DFT results

Formula	Space group	Functional	Remark	Enthalpy of formation [eV atom⁻¹]
VCo	Pm-3m	RPA@PBEsol	doubtful: it includes the strain energy of another functional's geometry	-0.08
Li$_2$ReCl$_6$	R-3	rVV10	-	-1.38
half-Heusler ScPtSn	-	GGA-PBEsol	-	-1.03
LiGaC	F-43m	PET-OMat-S+D3(BJ) (machine-learned potential)	-	0.03